Calculated properties

| crystal | symmetry | functional | result |
|---|---|---|---|
| Mo2 Ta1 | P$\bar{3}$m1, No. 164 | AM05 | product of resistivity and electron mean free path in the ab plane 7.730 10⁻¹⁶ Ω m²; product of resistivity and electron mean free path along the c direction 6.919 10⁻¹⁶ Ω m² |
| WSiC2 | P63mc | DFT (PBEsol) | bulk modulus B$_0$ 235 GPa |